formula & case & theory & remark & result \\
\hline
near-interface Si dangling bond with two Si and one Ge back-bonds in the HfO$_2$/SiO$_2$/Si-strained Si$_{0.5}$Ge$_{0.5}$(001) stack & interface 1 (upper (001) face of Si$_{0.5}$Ge$_{0.5}$ under SiO$_2$), 0.6 Å into Si$_{0.5}$Ge$_{0.5}$ & HISS & one site in one model; the same calculation in HSE06 failed its lab check on Si and SiC & transition level above valence band of Si0.5Ge0.5 (0/-1) 0.61 eV \\
normally bonded Si-Si pair near the interface between SiO$_2$ and the (001) face of Si$_{0.5}$Ge$_{0.5}$ constrained to the Si in-plane lattice parameter & 1.4 Å into the Si0.5Ge0.5 from interface 1, at a site bonded to 1 Ge + 1 O + 2 Si & HSE06 & one site in one model; one charge is only metastable; this method missed its lab check & transition level above valence band of Si0.5Ge0.5 (+2/0) -1.08 eV; transition level below conduction band of Si0.5Ge0.5 (+2/0) 1.82 eV; transition level above valence band of amorphous SiO2 (+2/0) 2.90 eV; transition level below conduction band of amorphous SiO2 (+2/0) 4.57 eV; transition level above valence band of Si0.5Ge0.5 (0/-1) 0.87 eV; transition level below conduction band of Si0.5Ge0.5 (0/-1) -0.13 eV \\
interstitial H near the interface of pseudomorphic Si0.5Ge0.5 on Si(001) & 8.1 Å into the Si0.5Ge0.5 from interface 1, bonded to 1 Ge + 1 Si at charge +1, bonded to 1 Si at charge -1 & HSE06 & one site in one model; a metastable level; this method missed its lab check & transition level above valence band of Si0.5Ge0.5 (+1/0) 0.56 eV; transition level below conduction band of Si0.5Ge0.5 (+1/0) 0.18 eV; transition level above valence band of Si (+1/0) 1.07 eV; transition level below conduction band of Si (+1/0) 0.06 eV \\